Computed values

We ran PBEsol on zinc-blende AlP [F-43m] and found that its energy of formation is -0.57 eV per atom. Experiment gives it a formation enthalpy of -39.8 kcal/mol (298 K). We ran r2SCAN on L12 PdCu3 [Pm-3m] and found that its energy of formation is -0.10 eV per atom.